Computed values

Within r2SCAN meta-GGA, In₂Rh₃Y [P3̄m1, No. 164] is found to have a compression modulus of 150 GPa.

Within r2SCAN meta-GGA, Rh₃Si₂Sr [Imma, No. 74] is found to have a compression modulus of 157 GPa.

Within r2SCAN meta-GGA, Pd₃PrSb₂ [C2/m, No. 12] is found to have a compression modulus of 113 GPa.

MgSc₂Si₂ [P4/mbm, No. 127] was studied in r2SCAN meta-GGA, where its compression modulus equals 91 GPa.

Within r2SCAN meta-GGA, Sr3Y2Ge3O12 [Ia-3d] is found to have a compression modulus of 113 GPa.

SSiTe [P2₁/c, No. 14] was studied in r2SCAN+D4, where its compression modulus equals 13 GPa.

Within r2SCAN meta-GGA, HfS [Fm3̄m, No. 225] is found to have a compression modulus of 156 GPa.

AgIn₃Sr₂ [Cm, No. 8] was studied in r2SCAN meta-GGA, where its compression modulus equals 42 GPa.

HfFeAl5 [P4/mmm] was studied in r2SCAN meta-GGA, where its compression modulus equals 111 GPa.

Within r2SCAN meta-GGA, AgHg2GaTe4 [I-42m] is found to have a compression modulus of 43 GPa.

kotulskite (PdTe) [P63/mmc] was studied in r2SCAN meta-GGA, where its compression modulus equals 105 GPa.

Ag₃LiO₄ [P1̄, No. 2] was studied in r2SCAN meta-GGA, where its compression modulus equals 73 GPa.